At the LAK on r²SCAN geometries level, GaP (F-43m) with 6.25% of the P atoms replaced by Se (1.5×10²¹ cm⁻³) (neutral dopants in a periodic supercell, undoped r2SCAN lattice parameters, without SOC) (remark: the same calculation in HSE06 missed its lab check) shows an optical mass for the same number of electrons added to the frozen bands of the undoped host of 0.431 mₑ and an unscreened plasma frequency ħω_p (rigid-band model of the undoped host, same electron density) of 2.22 eV.

At the LAK on r²SCAN geometries level, α-phase Ga₂O₃ (space group R-3c) with 2.08% of the O atoms replaced by H (1.3×10²¹ cm⁻³) (neutral dopants in a periodic supercell, undoped r2SCAN lattice parameters, without SOC) (remark: the same calculation in HSE06 missed its lab check) shows an optical mass for the same number of electrons added to the frozen bands of the undoped host of 0.438 mₑ and an unscreened plasma frequency ħω_p (rigid-band model of the undoped host, same electron density) of 2.02 eV.